First-principles data

Calculations on a complex of substitutional magnesium on the titanium site and one oxygen vacancy at a (100) 180° domain wall in tetragonal PbTiO3 (with a and b clamped to SrTiO3, charge 0, defect at (0.5, 0.5, 0.5) and (0.5, 0, 0.5) of the non-polar parent's cell, one defect per 65 Å² of wall) with r2SCAN+rVV10 yield a shortest bond length of Mg at its most favorable position at the domain wall of 1.94 Å, a q_Bader(Mg) at the most stable domain-wall site of 1.75 e, a min. Mg bond length (preferred domain) of 1.94 Å and a Mg Bader charge in the more stable domain of 1.75 e. Calculations on one Ne atom in amorphous SiBCN with 8% H (modelled as Si28B24N54C8H10) (at one cell's bottleneck, in a ring of 4 Si, 3 B and 7 N atoms, centred 1.85 Å from the nearest atom of the undisturbed glass, closest contact Ne to N 2.25 Å, at the transition state) with r2SCAN+rVV10 (remark: the glass is a bond-switching model) yield a rigid-host harmonic ω_max of the guest of 440 1/cm and an ω_harm of the guest (2nd highest mode, fixed host) of 230 1/cm. With r2SCAN-D4//ωB97X-D3(BJ), we obtain for the gas-phase addition of HCHO to MoO2F2 to form Mo(HCOO)(OH)F2 (remark: not checked against measurements) a ΔHTS (298 K, singlet, step 2 of 2, vs. separated reactants) of 151.2 kJ mol⁻¹. Calculations on a Ga atom (with a share of the trapped electrons; neighbours O at 1.84, 1.86 and 1.90 Å; nearest metal Zn at 2.55 Å; 1.73 Å from the defect) at an O vacancy (charge 0; the missing O was bonded to 1 In, 1 Ga and 2 Zn; nearest metals Ga at 1.7 Å, Zn at 1.7 Å, In at 1.8 Å, Zn at 2.3 Å and In at 3.4 Å) in amorphous indium gallium zinc oxide with an atomic ratio of In:Ga:Zn = 1:1:2 with r²SCAN (remark: such values missed their lab check; a learned potential made the glass) yield a ⁷¹Ga QCC (C_Q) of -10.2 MHz and an electric-field-gradient (EFG) asymmetry η of 0.44. Calculations on a surface Mo atom (bonded to 10 Mo, and to Cl of the adsorbate; level with the adsorbate-free surface's top heavy atom; one of 9 alike) beside reacted SnCl4 (split into Sn (on Mo) and 4 × Cl (on Mo)) on Mo(110) (clean surface) (0.89 nm⁻² coverage) with r2SCAN on r2SCAN+rVV10 geometries (remark: other products may be lower) yield a net Bader charge of the molybdenum atom in the ground state of 0.15 e, a final-state partial charge on Mo from Bader analysis, including the charge of the core hole of -0.28 e and a highest minus lowest initial-state Mo 3d5/2 core-level shift (CLS) among like atoms of 0.06 eV. Calculations on H-decorated Σ11 (113)[1-10] STGB of FCC Cu (interstitial impurity, 1.18 impurity atoms per nm²) with PBEsol + Landauer transport (remark: the same calculation in r2SCAN missed its lab check on pure metals' clean boundaries; may not be converged) yield an increase in resistance-area product over the clean boundary of 0.0179 fΩ m², an areal resistance of 0.0829 fΩ m², a 1 − T̄ (T̄ = mean electron transmission probability) of 8.61 % and a Landauer conductance per unit area of 1.038 ×10¹⁵ S/m². Calculations on an O atom (neighbours Ga at 1.94 Å (which has 3 O), In at 2.21 Å (6 O), In at 2.29 Å (6 O), In at 2.30 Å (6 O); 2.97 Å from the defect) at an O vacancy holding one H (charge +1; as H on metal; the missing O was bonded to 1 In and 2 Ga; nearest metals Ga at 2.1 Å, Ga at 2.4 Å, In at 2.7 Å, Zn at 3.2 Å and Zn at 3.2 Å) in amorphous indium gallium zinc oxide with an atomic ratio of In:Ga:Zn = 2:1:2 with HSE06 on r2SCAN geometries (remark: such values missed their lab check; a learned potential made the glass; the sign means little, as η is near 1) yield a nuclear quadrupole coupling constant C_Q of ¹⁷O of 2.32 MHz and an electric-field-gradient (EFG) asymmetry η of 0.94. With r²SCAN, we obtain for a free-standing 0.21 nm thick (0001) film of Ru (space group P63/mmc) (1 atomic layer, 300 K, current along [1-100]) (remark: not checked against measurements; magnetic here, unlike the bulk, perhaps spuriously) a ballistic-limit G/W of 8.05 G₀/nm, an area-normalized ballistic conductance of 2.93 ×10¹⁵ S/m², a ballistic conductance per area normalized to the bulk value of 2.08, a conductivity ratio σ/σ_bulk assuming equal, constant relaxation times of 2.66 and a percentage of ballistic conductance carried by majority-spin electrons of 36 %. With r2SCAN + transition-state theory with a kT/h prefactor, we obtain for a Si dangling bond back-bonded to three O atoms near the Si(001)/SiO2 interface, model 4 (3.8 Å into the amorphous SiO2 from interface 1, total charge 0, reaction: Si• + H2 → Si-H + H) (remark: one path at one site in one model; the same calculation in HSE06 missed its lab check) a common logarithm of the forward rate coefficient in s⁻¹, with zero-point correction, at 125 °C of 9.4 and a common logarithm of the forward rate coefficient in s⁻¹, with zero-point correction, at 400 °C of 11.1. Calculations on oxygen vacancy near the a-Al2O3/a-InGa3Zn2O8 interface (2.3 Å into the amorphous InGa3Zn2O8 from interface 2, total charge 0, reaction: the O vacancy + H2 → 2 H on its cations) with HISS (remark: one path at one site in one model; not checked against measurements) yield a relative energy of the final state (zero: separated neutral site and H2 gas molecule) of -0.13 eV. With RPBE on r2SCAN geometries, we obtain for Ni_Si in tetragonal WSi2 (space group I4/mmm, no. 139) (rich limits from the elemental reference phases or the onset of spontaneous vacancy formation, neglecting secondary compound phases) (remark: not checked against measurements; may not be converged with the cell's size) an E_sol(Ni), W-rich, μ_Ni = E_bulk(Ni) of 0.51 eV and an E_sol(Ni), Si-rich, μ_Ni = E_bulk(Ni) of 0.96 eV. With ωB97M-V//ωB97X-D3(BJ), we obtain for the FeOCl⁻ + Cl dissociation channel of isolated FeOCl2⁻ (remark: not checked against measurements; unsure, as CCSD(T) disagrees) a reaction energy for dissociation at 0 K of 3.71 eV. Calculations on polar orthorhombic (space group No. 29) Hf0.5Zr0.5O2 co-substituted with Al (12.5% of cation sites) and Si (6.25% of cation sites) plus compensating O-site vacancies (3.12% of O sites) (zero stress, single Hf13Zr13Al4Si2O62 SQS, single domain, axis 1 ∥ long axis, axis 3 ∥ P (fluorite reference)) with PBEsol (remark: not checked against measurements; functionals disagree widely) yield a stress-form piezoelectric constant (e33) of -1.71 C m⁻². With HSE06 on r2SCAN geometries, we obtain for a Ga atom (bonded to 5 O; 2.40 Å from the defect) at an O vacancy holding two H (charge +2; as one H on metal and a hydroxyl; the missing O was bonded to 1 In and 2 Ga; nearest metals Ga at 2.0 Å, In at 2.0 Å, Ga at 2.5 Å, Zn at 3.5 Å and Ga at 3.5 Å) in amorphous In-Ga-Zn oxide (In:Ga:Zn = 2:3:1) (remark: such values missed their lab check; a learned potential made the glass) a ⁷¹Ga QCC (C_Q) of -15.2 MHz. With LDA, we obtain for In-substituted anatase TiO2 with 2 In on the Ti sublattice and 1 vacancy on the O sublattice per 16 f.u. (lowest arrangement found, stress-free, space group Pm, the ideal anatase cell's axes a ≤ b, single domain at 0 K and fixed strain) (remark: the same calculation in r2SCAN+rVV10 missed its lab check) an effective k value along a over ±1 MV/cm of 52.1, a field-induced polarization along a at 1 MV/cm of 4.53 μC/cm2 and an energy storage density (ESD) for a field of 1 MV/cm parallel to a of 2.23 J/cm³. Calculations on the V_O–F_O complex in monoclinic HfO2 (space group P21/c, no. 14) (charge 0, spin 1/2, on the O site with 4 Hf at a mean 2.20 Å and the O site with 3 Hf at a mean 2.08 Å, about C1 symmetry, nucleus: O with 4 Hf at 2.11 to 2.25 Å, 3.92 Å from the atom with the most spin) with HSE06 yield a l = 1 component of the spin population in the atom's PAW sphere of 0.012 electrons. With RPBE//rev-vdW-DF2, we obtain for CH2NC(CH3)NCH adsorbed on Ni-terminated δ-Ni2Si(100) (axes b < a < c) (remark: the same calculation in rev-vdW-DF2 missed its lab check) a formation energy w.r.t. CH4(g) + NH3(g) + H2(g) of 6.99 eV. Calculations on MoOBr* → MoBr* + O* on Si-terminated tetragonal MoSi2(112) with 12.1 O/nm² preadsorbed (simulation cell of 1.24 nm² in the surface plane) with RPBE//rev-vdW-DF2 (remark: the layer has a lower arrangement that the search missed; the barrier may be too high, as the path starts above the reactants' lowest state; the surface itself rearranges; the layer rearranges into a higher form than its reference, and a lower one may exist; may include a further rebuilding of the surface) yield a transition-state energy relative to that on the clean surface, both referenced to the gas phase of 3.44 eV. With PBE0-D3(BJ)//ωB97X-D3(BJ), we obtain for the appearance of F⁺ from gaseous SiF2(NCO) under electron impact (co-products: SiF(NCO) + 2 e⁻) (remark: not checked against measurements) a minimum energy thermochemically required for the reaction at 0 K of 22.09 eV. With r2SCAN with semicore states, we obtain for a Zn atom (bonded to 4 O at 1.91 to 2.13 Å) in amorphous gallium zinc oxide with an atomic Ga:Zn ratio of 1:5 (defect-free, melt-quenched sample 2) (remark: such values missed their lab check; a learned potential made the glass) a QCC C_Q for Zn-67 of 22.4 MHz. With rev-vdW-DF2, we obtain for C-N bond scission in adsorbed CN to give C* + N* on Si/Ti-terminated Ti5Si3(0001) (remark: not checked against measurements; the program warned about an electronic state) a reaction energy E_rxn, non-interacting separate adsorbates of -1.33 eV. With r²SCAN, we obtain for Co_i migration in rutile SnO2 (space group P42/mnm, no. 136) (path: the lowest for long-range travel along one line, charge +2) (remark: the supercell may bias an open shell's anisotropy; not checked against measurements) a lowest eigenvalue of the saddle-point elastic dipole tensor relative to the orientation-averaged ground state (positive for lattice expansion) of 1.8 eV, an intermediate principal component of the activation elastic dipole, saddle point minus orientation-averaged ground state (positive if it expands the crystal) of 1.8 eV and a largest principal value of the saddle-point elastic dipole tensor relative to the orientationally averaged ground-state dipole tensor (positive for lattice expansion) of 2.9 eV. With ωB97M-V//ωB97X-D3(BJ), we obtain for dissociative electron attachment to gas-phase AlCl3 yielding Cl⁻ and AlCl2 (remark: not checked against measurements) a minimum energy thermochemically required for the reaction at 0 K of 1.42 eV. With LDA, we obtain for rutile TiO2 with 2 La for Ti and 1 O vacancy in 12 formula units (lowest arrangement found, stress-free, space group P1, the ideal rutile cell's axes a ≤ b) (remark: the same calculation in r2SCAN+rVV10 missed its lab check; the rutile cell is probably only metastable; the rutile cell is partly reconstructed; the rutile cell can't hold a distortion that may lower it; the cell is polar, so this may be a frozen ferroelectric's response; undoped rutile TiO2 comes out much too soft) a frequency of the a-polarised soft phonon of 192 1/cm, an ω_soft (E ∥ b) of 57 1/cm, a c-axis soft-mode frequency of 67 1/cm, a relative contribution of the soft mode to the lattice dielectric constant along a of 0.12, a soft-mode dielectric strength normalised to the sum over all polar phonons (E ∥ b) of 0.13 and a soft-mode share of the c-axis lattice permittivity of 0.11. With LDA on PBEsol geometries, we obtain for antisite disorder in trigonal Pt2Al3 (space group P-3m1, no. 164) (S_LRO = 0.75, versus 1 for the ordered crystal and 0 for random site occupancy) a Fermi-level DOS per atom of 0.24 states/(eV atom) and an energy per atom relative to the perfect crystal of 0.200 eV per atom. Calculations on the band of the antisymmetric C-H stretch of CH3 bonded to Si (2 modes per cell) at the reacting site after the step SiH3CH3(g) → SiH2CH3* + H* (at the two atoms of one dimer (bare Ge and bare Ge)) on otherwise H-passivated Si(001)-(2×1) surface (lateral cell size 2.4 nm²) with r2SCAN+rVV10 (remark: the product may have lower forms) yield a ν̃_harm of the band's lowest-wavenumber component of 3098 1/cm and a harmonic wavenumber of the highest mode in the band of 3114 1/cm. Calculations on the gas-phase oxidative addition NiCl2 + Si2H6 → Ni(SiH3)2Cl2 with transition-state theory with Eckart tunneling on PW6B95-D3(BJ)//ωB97X-D3(BJ) (remark: the same calculation in ωB97M-V missed its lab check on rates; spin-contaminated; part of the path wasn't followed, so the barrier may be higher; needs a change of spin, so may be far slower; may be far slower at low pressure; a path in another spin may be far faster) yield a log10 of the high-pressure-limit rate constant (cm³ molecule⁻¹ s⁻¹) for the singlet pathway at 100 °C of -16.1, a log10 of the high-pressure-limit rate constant (cm³ molecule⁻¹ s⁻¹) for the singlet pathway at 200 °C of -15.7, a log10 of the high-pressure-limit rate constant (cm³ molecule⁻¹ s⁻¹) for the singlet pathway at 300 °C of -15.3 and a log10 of the high-pressure-limit rate constant (cm³ molecule⁻¹ s⁻¹) for the singlet pathway at 400 °C of -15.1. With transition-state theory on ωB97M(2)//PBE0-D3(BJ), we obtain for the gas-phase reaction BMe2(OEt) → BMe2(OH) + C2H4 (remark: not checked against measurements) a log10 of the first-order rate coefficient at the high-pressure limit, in s⁻¹, at 200 °C of -16.4, a log10 of the first-order rate coefficient at the high-pressure limit, in s⁻¹, at 300 °C of -11.2 and a log10 of the first-order rate coefficient at the high-pressure limit, in s⁻¹, at 400 °C of -7.4. With optB88-vdW//rev-vdW-DF2, we obtain for the reaction Si2H6* + Br* → SiH3SiH2* + HBr* on Si-terminated Mo3Si(110) (remark: not checked against measurements; an adsorbate has partly split) a reaction energy E_rxn, non-interacting separate adsorbates of 0.66 eV. With binary-encounter-Bethe (BEB) theory on Hartree-Fock orbitals with an ωB97M-V threshold, we obtain for gaseous Sc(MeCp)3 (name: tris(methylcyclopentadienyl)scandium) (remark: not checked against measurements; Hartree-Fock's electronic state may differ from DFT's) a σ_ion (total, electron impact, 50 eV) of 41.6 Å², a σ_ion (total, electron impact, 70 eV) of 43.9 Å², a σ_ion (total, electron impact, 100 eV) of 42.6 Å², a σ_ion (total, electron impact, 200 eV) of 33.6 Å², a σ_ion (total, electron impact, 500 eV) of 19.6 Å² and a σ_ion (total, electron impact, 1000 eV) of 11.9 Å². With scalar-relativistic MP2, we obtain for a single gas-phase pair of neutral K and Mn atoms (lowest potential curve found, separated-atom asymptote set to zero) (remark: not checked against measurements) a V(r = 0.2 Å) of 9064.5 eV, a V(r = 0.25 Å) of 5672.1 eV, a V(r = 0.3 Å) of 3703.0 eV, a V(r = 0.35 Å) of 2492.0 eV, a V(r = 0.4 Å) of 1731.5 eV and a V(r = 0.45 Å) of 1246.8 eV. With transition-state theory on rev-vdW-DF2//r2SCAN+rVV10, we obtain for MoCl5 adsorbed on AlN(0001) with 75% of the surface Al atoms bearing NH2 and 25% bearing NH3 (lateral cell area: 1.00 nm²) (remark: not checked against measurements; includes a surface proton's move; the polar slab has an unscreened field) an Arrhenius activation energy of molecular desorption at 250 °C of 0.99 eV, a log10(k_des/s⁻¹) for molecular desorption at 150 °C of 7.8, a log10(k_des/s⁻¹) for molecular desorption at 250 °C of 10.0, a log10(k_des/s⁻¹) for molecular desorption at 350 °C of 11.5 and a log10(k_des/s⁻¹) for molecular desorption at 450 °C of 12.6.